H-saturated Si(001)-(2×1) surface, reaction GeH3(g) + H* → GeH4(g) (abstraction by a radical) at a surface Ge atom next to Si, 2.36 nm² cell; HSE06-D3(BJ)//r2SCAN+rVV10 with a CCSD(T) cluster correction (remark: r2SCAN+rVV10 missed its lab check on barriers; a barrierless path may exist); energy barrier relative to the adsorbed reactants: 0.09 eV; ETS relative to the separated reactants: -0.21 eV; transition-state energy relative to the adsorbed products: 0.54 eV; overall energy barrier including desorption (largest rise from any state to a subsequent one): 0.20 eV